According to BEEF-vdW on rev-vdW-DF2 geometries, an ordered monolayer of the thiol C12H26S (R-SH → RS* + H*, R = dodecyl, H* on a surface anion) on clean monoclinic HfO2(-111) (remark: this kind of calculation missed its lab check; at one density or more, protons moved, so the layer isn't quite the equation's product) has a packing density with the lower energy per molecule (2.29 vs. 4.58) of 2.29 molecules/nm².